We ran r²SCAN on Sr substituting for Zr (SrZr) in monoclinic ZrO₂ (remark: this charge state isn't settled) and found that its Q_Bader(Sr), q = +2 is 1.63 e and its Q_Bader(Sr), q = +1 is 1.57 e.
When Sr substituting for In (SrIn) in zinc-blende InAs (F4̄3m, No. 216) is calculated with r2SCAN+rVV10, the Q_Bader(Sr), q = 0 is 1.42 e and the Q_Bader(Sr), q = -1 is 1.42 e.
We ran r²SCAN on Sr substituting for Ga (SrGa) in monoclinic Ga₂O₃ (Wyckoff position 4i, 6-fold coordinated by O, average bond length 2.00 Å) and found that its Q_Bader(Sr), q = -1 is 1.57 e.
When Sr on a lattice site (SrGe) in Ge-I is calculated with r²SCAN, the Q_Bader(Sr), q = 0 is 1.32 e, the Q_Bader(Sr), q = -1 is 1.32 e and the Q_Bader(Sr), q = -2 is 1.32 e.
When Sr substituting for Ta (SrTa) in B-Ta₂O₅ (C2/c, No. 15) is calculated with r²SCAN, the Q_Bader(Sr), q = +3 is 1.68 e, the Q_Bader(Sr), q = +1 is 1.64 e, the Q_Bader(Sr), q = -1 is 1.65 e and the Q_Bader(Sr), q = -3 is 1.62 e.
When a top Sr atom (originally bonded to 7 F) carrying 1 OCH3 (the surface has 1 F fewer) on SrF₂(111) facet (simulation cell with a 1.29 nm² cross-section parallel to the surface) is calculated with r2SCAN+rVV10, the Sr Bader charge is 1.71 e, the net Bader charge of all ligands is -0.83 e, the Δz of the Sr atom (positive outward) is 0.00 Å, the shortest bond distance from the Sr atom to the surface is 2.48 Å and the number of bonds anchoring the strontium atom to the surface that remain is 6.
We ran r²SCAN on Sr substituting for Ge (SrGe) in zinc-blende Ge₀.₅Si₀.₅ and found that its Q_Bader(Sr), q = 0 is 1.29 e, its Q_Bader(Sr), q = -1 is 1.29 e and its Q_Bader(Sr), q = -2 is 1.28 e.
When Sr on a lattice site (SrSi) in Si-I is calculated with r²SCAN (remark: may be far off, from a poor partition), the Q_Bader(Sr), q = +2 is 1.34 e, the Q_Bader(Sr), q = +1 is 1.30 e, the Q_Bader(Sr), q = 0 is 1.27 e and the Q_Bader(Sr), q = -1 is 1.30 e.